Au<sub>2</sub>CaF<sub>12</sub> (No. 5), conduction-band electrons | HSE06 + SOC (remark: The electrons are so heavy that they may hop rather than move in bands, which the calculation assumes) | maximum PF/τ at 600 K 11 ×10¹⁰ W/(m K² s) | maximum PF/τ at 900 K 9.1 ×10¹⁰ W/(m K² s)